Calculated properties

According to r2SCAN+D3(BJ)-ATM, magnesium titanate (space group P4mm) has a lowest optical phonon at the zone centre (negative if imaginary) of 104.0 cm⁻¹, a mean electronic relative permittivity of 3.849, a long-wavelength refractive index (mean over directions) of 1.962 and a birefringence (extraordinary less ordinary index) of -0.051. Experiment gives MgTiO3 (geikielite (hexagonal), R-3) a refractive index of 2.19 (mean index).